Computed values

With DFT-LDA, we obtain for PtCuCo2W2Ti2 (Fmmm) an average DOS within approximately ±0.4 eV of the Fermi level of 0.897 states/eV per atom and a mixing energy relative to TiWCoPt and TiWCoCu in the Pmmm structure of 14.35 meV atom⁻¹.
With HSE, we obtain for In4AuCuSc6 (I4/mmm) an average DOS within approximately ±0.4 eV of the Fermi level of 0.476 states/eV per atom.
With r²SCAN, we obtain for NbW3Si2C6 (P3m1) an average DOS within approximately ±0.4 eV of the Fermi level of 0.448 states/eV per atom.
With PBEsol+SOC, we obtain for VZnCaO4 (Imma) an average DOS within approximately ±0.4 eV of the Fermi level of 0.284 states/eV per atom, a highest spin moment of any atom of 0.896 μB and a largest orbital moment magnitude on any atom of 0.021 μB.
With r²SCAN, we obtain for 3R-NbS2 (R3m) an average DOS within approximately ±0.4 eV of the Fermi level of 0.695 states/eV per atom.
With HSE, we obtain for Nb2Ta2V (P-1) (remark: doubtful: this method may have relaxed the cell to another structure than the given one) an average DOS within approximately ±0.4 eV of the Fermi level of 0.996 states/eV per atom.
Calculations on AlMg3B8 (P6/mmm) with OFR2 yield an average DOS within approximately ±0.4 eV of the Fermi level of 0.179 states/eV per atom.
Calculations on BiIn6Sb2Te2Se (C2/m) with r²SCAN yield an average DOS within approximately ±0.4 eV of the Fermi level of 0.344 states/eV per atom and a maximum zone-centre phonon frequency ω_max of the modelled cell of 142.8 cm⁻¹.
With r²SCAN+SOC, we obtain for SnCdGePAs (P1) an average DOS within approximately ±0.4 eV of the Fermi level of 0.080 states/eV per atom.
Calculations on PtAl (Pmma) (constrained to the CoPt lattice) with TM yield an average DOS within approximately ±0.4 eV of the Fermi level of 0.272 states/eV per atom.
Calculations on Al3Ga4NSb6 (R3m) with optB88-vdW yield an average DOS within approximately ±0.4 eV of the Fermi level of 0.093 states/eV per atom.
With r²SCAN+rVV10, we obtain for Pt9TiHf2 (P-3m1) ((0001) in-plane biaxial strain of -1.5%) an average DOS within approximately ±0.4 eV of the Fermi level of 0.403 states/eV per atom, an energy difference ΔE with respect to the unstrained lattice of 11.89 meV atom⁻¹ and a half-trace of the in-plane stress tensor (compression negative) of -8.421 GPa.
Calculations on Al3AsTe2 (C2/m) with DFT-LDA yield an average DOS within approximately ±0.4 eV of the Fermi level of 0.265 states/eV per atom.
Calculations on Ru3TiO8 (Immm) with r²SCAN-L yield an average DOS within approximately ±0.4 eV of the Fermi level of 0.625 states/eV per atom.
Calculations on Zr5GeTa2C2 (I4/mmm) with HISS yield an average DOS within approximately ±0.4 eV of the Fermi level of 0.505 states/eV per atom.
Calculations on Mn3V6Ti2Hf (Immm) ((001) in-plane biaxial strain of -1.2%) with BEEF-vdW yield an average DOS within approximately ±0.4 eV of the Fermi level of 1.055 states/eV per atom.
With r²SCAN, we obtain for ordered WVGe1.5Si2.5 (P4mm) an average DOS within approximately ±0.4 eV of the Fermi level of 0.307 states/eV per atom.
With HISS, we obtain for Ir2LuB2N (I4/mmm) an average DOS within approximately ±0.4 eV of the Fermi level of 0.103 states/eV per atom and a maximum zone-centre phonon frequency ω_max of the modelled cell of 1231 cm⁻¹.
Calculations on VNbZrN3 (P-3m1) with MS-PBEl yield an average DOS within approximately ±0.4 eV of the Fermi level of 0.370 states/eV per atom.
Calculations on ZrScSi2As2 (P4mm) with r²SCAN-L yield an average DOS within approximately ±0.4 eV of the Fermi level of 0.532 states/eV per atom.
With GGA-PBEsol, we obtain for HfTi6SiC4 (P-6m2) an average DOS within approximately ±0.4 eV of the Fermi level of 0.454 states/eV per atom, a Hill-averaged shear modulus GH of 109.9 GPa, a Hill-averaged Young's modulus of 272.0 GPa, a C11 of 358.9 GPa, a C12 of 103.4 GPa and a C13 of 84.42 GPa.
With HSE06+D3(BJ), we obtain for TaFeTe3 (P2_1/m) an average DOS within approximately ±0.4 eV of the Fermi level of 0.209 states/eV per atom, a near-EF spin polarization of -19.58 % and a highest spin moment of any atom of 3.079 μB.
With r²SCAN, we obtain for Sr2Ca2Ru4SiGe3 (I4mm) (+2.4% biaxial strain in the (001) plane, other dimensions held) an average DOS within approximately ±0.4 eV of the Fermi level of 0.359 states/eV per atom, an energy difference ΔE with respect to the unstrained lattice of 16.01 meV atom⁻¹ and a half-trace of the in-plane stress tensor (compression negative) of 4.763 GPa.
With DFT-LDA, we obtain for NbNS (P21/c) an average DOS within approximately ±0.4 eV of the Fermi level of 0.346 states/eV per atom.